Calculated properties

rev-vdW-DF2 predicts that ReW2S4Se2 [Cm, #8] has a computed band-gap energy of 0.00 eV.
HSE06 predicts that CrRh<sub>3</sub> [Pm-3m] (spin arrangement: tetrahedral) (remark: doubtful: it includes the strain energy of another functional's geometry) has an E − E(FM start) of 209.2 meV per Cr atom.
r2SCAN predicts that BMnOSb [Pmc2<sub>1</sub>] (remark: doubtful: it includes the strain energy of another functional's geometry) has an E<sub>f</sub> of -0.67 eV/atom.
HSE06 predicts that AsN<sub>2</sub>SeY<sub>4</sub> [P2/m] has an E<sub>f</sub> of -1.74 eV/atom.